* Ba3In2O3Se3 (space group Imm2): PBE+D3 computed band gap 0.36 eV